Formula & Symmetry & Case & Functional & Result \\
\hline
Li$_3$ZnSn(11-20) surface & #160 & 9.1 Å film & GGA-PBE & mean distance to the closest neighbouring atom 2.704 angstrom; slab thickness between the outermost nuclei 7.621 angstrom; separation of the closest pair of atoms 2.634 angstrom \\
Ga$_3$Al$_2$As$_2$Sb$_3$(11-20) surface & #160 & 6.4 Å film & GGA-PBE & mean distance to the closest neighbouring atom 2.577 angstrom; slab thickness between the outermost nuclei 4.992 angstrom; separation of the closest pair of atoms 2.445 angstrom \\
HfVO$_4$(010) surface & #65 & 10.0 Å film & GGA-PBE & mean distance to the closest neighbouring atom 1.951 angstrom; slab thickness between the outermost nuclei 9.004 angstrom; separation of the closest pair of atoms 1.834 angstrom \\
Zn$_4$S$_3$Se(11-20) surface & #156 & 7.6 Å film & LDA & mean distance to the closest neighbouring atom 2.260 angstrom; slab thickness between the outermost nuclei 6.353 angstrom; separation of the closest pair of atoms 2.214 angstrom \\
In$_2$GaP$_3$(100) surface & #119 & 4.1 Å film & GGA-PBE & mean distance to the closest neighbouring atom 2.423 angstrom; slab thickness between the outermost nuclei 2.637 angstrom; separation of the closest pair of atoms 2.312 angstrom \\
CeFeSi & - & film with its surfaces parallel to the (100) planes, about 8 Å thick (on the ordered crystal's own axes), with Al for the outermost Si & GGA-PBEsol & mean distance to the closest neighbouring atom 2.426 angstrom; vertical distance between the top and bottom atoms 6.772 angstrom; distance from a substituted site to the nearest host atom in the film 2.460 angstrom \\
HfTiN2 & Pmmn & (010) surface, 6.6 Å film & GGA-PBE & mean distance to the closest neighbouring atom 2.128 angstrom; slab thickness between the outermost nuclei 4.550 angstrom; separation of the closest pair of atoms 2.012 angstrom \\
RuRhAl$_2$(110) surface & #123 & 8.4 Å film & GGA-PBEsol & mean distance to the closest neighbouring atom 2.545 angstrom; slab thickness between the outermost nuclei 6.289 angstrom; separation of the closest pair of atoms 2.518 angstrom \\
TiTe$_2$(001) surface & #227 & 8.1 Å film & GGA-PBEsol & mean distance to the closest neighbouring atom 2.681 angstrom; slab thickness between the outermost nuclei 5.877 angstrom; separation of the closest pair of atoms 2.634 angstrom \\
hexagonal LaCl$_3$(10-10) surface & - & 13.2 Å film & GGA-PBE & mean distance to the closest neighbouring atom 2.936 angstrom; slab thickness between the outermost nuclei 12.00 angstrom; separation of the closest pair of atoms 2.878 angstrom \\
RuNiGaAl(110) surface & #99 & 4.2 Å film & GGA-PBEsol & mean distance to the closest neighbouring atom 2.481 angstrom; slab thickness between the outermost nuclei 2.350 angstrom; separation of the closest pair of atoms 2.444 angstrom \\
RuSbS(001) surface & #14 & 11.5 Å film & GGA-PBEsol & mean distance to the closest neighbouring atom 2.369 angstrom; slab thickness between the outermost nuclei 9.733 angstrom; separation of the closest pair of atoms 2.239 angstrom \\
Ge$_3$H & - & 2D form, with Br for the outermost H & GGA-PBEsol & mean distance to the closest neighbouring atom 2.383 angstrom; vertical distance between the top and bottom atoms 11.93 angstrom; distance from a substituted site to the nearest host atom in the film 2.313 angstrom \\
LiCu3 & I4/mmm & (100) surface, 3.6 Å film & GGA-PBE & mean distance to the closest neighbouring atom 2.450 angstrom; slab thickness between the outermost nuclei 2.843 angstrom; separation of the closest pair of atoms 2.390 angstrom \\
ScHf$_4$N$_5$(001) surface & #87 & 4.5 Å film & GGA-PBE & mean distance to the closest neighbouring atom 2.207 angstrom; slab thickness between the outermost nuclei 2.349 angstrom; separation of the closest pair of atoms 2.190 angstrom \\
Li$_4$Ag$_2$InBi(11-20) surface & #160 & 9.3 Å film & GGA-PBEsol & mean distance to the closest neighbouring atom 2.740 angstrom; slab thickness between the outermost nuclei 7.768 angstrom; separation of the closest pair of atoms 2.653 angstrom \\